Q: What does DD-PBE0 give for F on O's site in amorphous InGaZnO4 (cooled at 270 K/ps) (at an O site originally bonded to Ga at 1.90 Å, Ga at 2.04 Å, In at 2.12 Å, In at 2.30 Å) (remark: a learned potential made the glass; not checked against measurements; one site in one model)?
A: The transition level below conduction band (+1/-1) is -0.53 eV.

Task: estimate the r²SCAN+rVV10//rev-vdW-DF2 result for *SiClI → *SiI + *Cl on CoSi₂(111) (Si-terminated) (remark: the same calculation in rev-vdW-DF2 missed its lab check).
Answer: activation barrier from the adsorbed reactant 0.75 eV

Q: What does transition-state theory on PBEsol with r²SCAN+rVV10's prefactor give for a single Co adatom on one layer of pseudomorphic Nb on Mo(110) (remark: not checked against measurements; functionals disagree on its spin; the added element's arrangement is assumed)?
A: The rate per path of hopping in the easiest direction (25 °C) is 1700 s⁻¹, the rate per path of hopping in the easiest direction (100 °C) is 110000 s⁻¹, the rate per path of hopping in the easiest direction (250 °C) is 1.3e+07 s⁻¹ and the rate per path of hopping in the easiest direction (400 °C) is 1.9e+08 s⁻¹.

Q: What does optB86b-vdW on r²SCAN geometries give for molybdenum diffusion via vacancies in tantalum(III) nitride (space group P6̄m2) (replacing tantalum, paired with a vacancy on the Ta sublattice, rich limits from elemental solids or vacancy formation energy falling to zero, secondary compounds ignored) (remark: the same calculation in r2SCAN missed its lab check; diffusion in real samples may be far faster)?
A: The activation energy of diffusion with equilibrium vacancies (Ta-rich) is 7.09 eV and the activation energy of diffusion with equilibrium vacancies (N-rich) is 4.42 eV.

Q: What does r²SCAN + Boltzmann transport with a constant mean free path give for YPtSi (space group Pnma) (DFT-r2SCAN optimised structure, b0 < a0 < c0) (remark: not checked against measurements)?
A: The transverse orbital magnetoresistance Δρ/ρ (averaged over three axes, with field times mean free path at 100 T nm) is 2.4 %, the transverse orbital magnetoresistance Δρ/ρ (averaged over three axes, with field times mean free path at 1000 T nm) is 53 %, the longitudinal orbital magnetoresistance Δρ/ρ (averaged over three axes, with field times mean free path at 100 T nm) is 1.5 % and the longitudinal orbital magnetoresistance Δρ/ρ (averaged over three axes, with field times mean free path at 1000 T nm) is 25 %.

Q: What does transition-state theory on r²SCAN+rVV10 give for an isolated Mo adatom on Cu(111) with 25% Ga in the top layer (remark: not checked against measurements; the added element's arrangement is assumed)?
A: The rate per path of hopping in the easiest direction (25 °C) is 1.6e+10 s⁻¹ and the rate per path of hopping in the easiest direction (100 °C) is 3.6e+10 s⁻¹.

Q: What does r2SCAN give for Ag on Si's site in zinc-blende SiGe (space group F-43m) (an ordered alloy, in its lowest form at each charge) (remark: the spin is unsure; not checked against measurements)?
A: The transition level above valence band (+1/0) is 0.06 eV, the pressure coefficient of the transition level's height above the valence band (+1/0) is -2 meV/GPa and the pressure coefficient of the transition level's depth below the conduction band (+1/0) is -16 meV/GPa.

Q: What does HSE06-D3(BJ)//r²SCAN+rVV10 give for the reaction N-H* + Ru(PhEt)(Et-chd) → N-Ru(PhEt)(Et-chd·H)* (Ru(PhEt)(Et-chd) = (1-ethyl-1,4-cyclohexadiene)(ethylbenzene)ruthenium) on AlN(0001) with 3/4 ML NH₂ and 1/4 ML NH₃ on the top-layer Al atoms (in-plane cell area 1.00 nm²) (remark: r2SCAN+rVV10 missed its lab check on barriers; a lower path may exist; the polar slab has an unscreened field)?
A: The transition-state energy (relative to the separated reactants) is 1.86 eV.

Q: What does HSE06 on r²SCAN geometries give for C2/m β-Ga₂O₃ with 8.33% La-for-Ga substitution (3.2×10²¹ dopants per cm³) (charge-neutral periodic doping, site bonded to 6 oxygen atoms, cell fixed to the undoped r2SCAN lattice, no spin-orbit interaction) (remark: this method missed its lab check; other states lie between the host-like edges)?
A: The theoretical change in the band gap on doping (between the host-like band edges) is 0.369 eV.

Q: What does r²SCAN+rVV10//rev-vdW-DF2 give for the reaction cyclo[CCH(O)CH2CH2CCHCH2CH]* → CCHCH2CHCCH2CH2CHO* on Ir(111) (remark: not checked against measurements)?
A: The reaction energy (each species adsorbed separately) is -0.24 eV.

Q: What does HSE06 + Boltzmann transport with a constant mean free path give for HfCu₂P₂ (space group P3̄m1) (relaxed using the r2SCAN functional) (remark: the same calculation in r2SCAN missed its lab check; the mean Hall coefficient's sign depends on the scattering that is assumed)?
A: The ordinary weak-field Hall coefficient at 295 K (negative if electron-like) (field along a) is -11.7 ×10⁻¹⁰ m³/C, the ordinary weak-field Hall coefficient at 295 K (negative if electron-like) (field along c) is 11.6 ×10⁻¹⁰ m³/C and the ordinary weak-field Hall coefficient at 295 K (negative if electron-like) (averaged over directions) is -3.93 ×10⁻¹⁰ m³/C.

Task: estimate the HSE06 result for extra H atom at an interstitial site near the amorphous HfO₂/amorphous In₃GaZn₂O₈ interface (on the a-In₃GaZn₂O₈ side, 3.6 Å from interface 2, bonds: 1 O at charge +1, 1 In at charge -1) (remark: one site in one model; one charge is only metastable; this method missed its lab check).
Answer: transition level above valence band of amorphous In3GaZn2O8 (+1/-1) 3.38 eV, transition level below conduction band of amorphous In3GaZn2O8 (+1/-1) -1.12 eV, transition level above valence band of amorphous HfO2 (+1/-1) 3.49 eV and transition level below conduction band of amorphous HfO2 (+1/-1) 2.06 eV